Calculations on GaMg2SbN4 (space group #7) with DFT (r2SCAN) yield a volume of 12.9 Å³/atom.

Calculations on Y2V2O7 (space group P-1) with r2SCAN+U yield a volume of 14.5 Å³/atom.

Calculations on PtK2O2 (space group #71) with r2SCAN+rVV10 yield a lattice thermal conductivity along a at 300 K by the Boltzmann equation in r2SCAN of 34.38 W/(m K), a lattice thermal conductivity along b at 300 K by the Boltzmann equation in r2SCAN of 5.24 W/(m K), a lattice thermal conductivity along c at 300 K by the Boltzmann equation in r2SCAN of 4.18 W/(m K), a free path beyond which half of the heat is carried at 300 K by the Boltzmann equation in r2SCAN of 39.1 nm, a mean lattice thermal conductivity with one isotope of each element at 300 K by the Boltzmann equation in r2SCAN of 14.74 W/(m K) and a share of the heat-carrying phonons' scattering that is by four-phonon collisions at 300 K by the Boltzmann equation in r2SCAN of 12.0 %.

Calculations on Cu2FeSnSe4 (space group I-42m) with Boltzmann equation in r2SCAN (remark: without scattering by spins) yield a ratio of the best direction's lattice thermal conductivity to the worst's at 300 K by the Boltzmann equation in r2SCAN of 1.07, a lattice thermal conductivity in its worst direction at 300 K by the Boltzmann equation in r2SCAN of 6.22 W/(m K) and a mean lattice thermal conductivity at 300 K by the Boltzmann equation in r2SCAN of 6.52 W/(m K).

Calculations on kappa-alumina with hybrid DFT (HSE06) yield a calculated least direct gap of 7.00 eV. Experimentally, Al2O3 (α, R-3c) has a band gap of 8.8 eV (direct).

Calculations on the (201) surface of SrPtAs (space group P213) with r2SCAN+rVV10 yield a surface energy of 0.90 J/m2.

Calculations on SrLaMgTaO6 (space group Pc) with DFT (r2SCAN) yield a shear modulus of 83 GPa and a Young's modulus of 210 GPa.

With DFT (PBEsol), we obtain for the Pd2SrAs2(105) surface (space group #139) a surface energy of 0.78 J/m2.

Calculations on wurtz-kesterite SnZnLi2Se4 with r2SCAN+rVV10 yield a shear modulus of 16 GPa and a Young's modulus of 42 GPa.

Calculations on rutile tin dioxide with DD-r2SCANH with spin-orbit coupling yield a calculated band gap of 4.06 eV. As measured, it has a band gap of 3.5 eV (rutile).

Calculations on VNbMg30O32 (space group #123) with Boltzmann equation in r2SCAN+U yield a mean width of the phonons, as a share of their frequency, at 300 K by the Boltzmann equation in r2SCAN+U of 0.81 %.

With r2SCAN+rVV10, we obtain for InNbO4 (space group P2/c) an energy of formation of -2.57 eV/atom.

With DFT (r2SCAN), we obtain for LaAu2Al3 (space group C2/m) a shear modulus of 50 GPa and a Young's modulus of 130 GPa.

Calculations on YCa2Se3 (space group #164) (wavelength: 633, thickness: 10) with PBEsol, from the optical spectrum yield a plasma energy of the free electrons of 3.34 eV.

Calculations on the (103) surface of W2B (space group I4/mcm) with DFT (r2SCAN) yield a work function of 4.67 eV.

Calculations on Mg2NF (space group #141) with derived from AMSET without the carriers' screening of phonons (r2SCAN's bands fitted to HSE06's, with spin-orbit coupling), and from the phonons' Boltzmann equation (r2SCAN+rVV10) yield a peak figure of merit with holes at 900 K for the lattice scaled from 300 K of 0.089.

With hybrid DFT (HSE06), we obtain for β-sodium aluminate a lattice thermal conductivity in its best direction at 300 K by the Boltzmann equation in HSE06 of 10.13 W/(m K).

Calculations on SnCu4Mn (space group #216) with Meep, on r2SCAN yield a wire-grid extinction ratio at 365 nm of 25.4 dB and a wire-grid transmittance at 365 nm of 67 %.

With r2SCAN+rVV10, we obtain for Sr2Cu2ZnO2S2 (space group I4/mmm) a density of 5.52 g/cm³, an energy above competing phases of 60 meV/atom and a cohesive energy of 4.53 eV/atom.

Calculations on Cd2MnTe3 (space group P3m1) with hybrid DFT (HSE06) (remark: without scattering by spins) yield a lattice thermal conductivity along a at 300 K by the Boltzmann equation in HSE06 of 6.25 W/(m K), a lattice thermal conductivity along b at 300 K by the Boltzmann equation in HSE06 of 6.25 W/(m K), a lattice thermal conductivity along c at 300 K by the Boltzmann equation in HSE06 of 5.40 W/(m K), a mean lattice thermal conductivity with one isotope of each element at 300 K by the Boltzmann equation in HSE06 of 6.05 W/(m K) and a lattice thermal conductivity in its best direction at 300 K by the Boltzmann equation in HSE06 of 6.25 W/(m K).

With Ziman's formula (on r2SCAN's electron-phonon coupling, with PBEsol's spin-orbit correction), we obtain for BiIn4Te3 (space group Pm-3m) (spin-orbit: if heavy) a rise of the phonon-limited resistivity with temperature at 300 K in r2SCAN, with any correction for spin-orbit coupling of 0.341 % per K.

With r2SCAN+rVV10, we obtain for Na7Cd2 (space group P-3m1) a width of the hyperbolic range of photon energy of 0.00 eV, a chroma C* of 2, a lightness L* of 94, a redness a* of -1, a yellowness b* of 2 and a least plasma energy over polarisations of 5.03 eV.

Calculations on MgCa3Te4 (space group #65) with r2SCAN+rVV10 yield a bulk modulus of 44 GPa.

Calculations on La3S4 (space group #220) with phonons alone in r2SCAN, at 300 K yield a mean free path of electrons at 300 K of 0.8 nm and a phonon-limited resistivity at 300 K of 356.55 μΩ cm. Experiment gives La3S4 (I-43d) a resistivity of 350 μΩ cm (cubic, 300 K).

Calculations on LuSe2 (space group #12) (temperature: 300, mass of: Lu, mass: 45.0) with Boltzmann equation in r2SCAN, with Lu's mass set to 45 yield a share of the lattice thermal conductivity that is tunnelling between modes at 300 K by the Boltzmann equation in r2SCAN, with one element's mass changed of 2.44 %, a share of the heat-carrying phonons' scattering that is by four-phonon collisions at 300 K by the Boltzmann equation in r2SCAN, with one element's mass changed of 11.2 %, a free path beyond which half of the heat is carried at 300 K by the Boltzmann equation in r2SCAN, with one element's mass changed of 18.7 nm, a lattice thermal conductivity along a at 300 K by the Boltzmann equation in r2SCAN, with one element's mass changed of 2.09 W/(m K), a lattice thermal conductivity along b at 300 K by the Boltzmann equation in r2SCAN, with one element's mass changed of 7.04 W/(m K) and a lattice thermal conductivity along c at 300 K by the Boltzmann equation in r2SCAN, with one element's mass changed of 6.38 W/(m K).

With DFT (r2SCAN), we obtain for Co3Fe (space group #221) a shear modulus of 68 GPa and a Young's modulus of 182 GPa.

With DD-r2SCANH with spin-orbit coupling, we obtain for lanthanum oxyorthosilicate (La2SiO5) (space group #14) an excess of the least direct gap over the band gap by DD-r2SCANH of 0.06 eV.

With r2SCAN+U, we obtain for tetragonal VPbO3 a shear modulus of 45 GPa and a Young's modulus of 109 GPa.

Calculations on the bct tin(001) surface (space group #139) with DFT (r2SCAN) yield a surface energy of 0.10 J/m2. When Sn (I41/amd) is measured, the mean surface energy is 0.685 J/m² (solid-vapour, at the melting point).

Calculations on HgCdSeS (space group R3m) with Boltzmann equation in r2SCAN yield a share of the lattice thermal conductivity that is tunnelling between modes at 300 K by the Boltzmann equation in r2SCAN of 6.07 %, a ratio of the best direction's lattice thermal conductivity to the worst's at 300 K by the Boltzmann equation in r2SCAN of 1.80, a lattice thermal conductivity in its worst direction at 300 K by the Boltzmann equation in r2SCAN of 0.74 W/(m K), a mean width of the phonons, as a share of their frequency, at 300 K by the Boltzmann equation in r2SCAN of 5.77 % and a mean lattice thermal conductivity in r2SCAN at 300 K of 1.13 W/(m K).

With HSE06 with spin-orbit coupling where it matters, at 300 K, we obtain for zinc-blende ZnS (space group #216) a density-of-states mass of the holes in HSE06 of 1.49 mₑ.

Calculations on Hg4Se3S (space group P3221) with DFT (r2SCAN) yield a net moment of 0.00 μB/atom.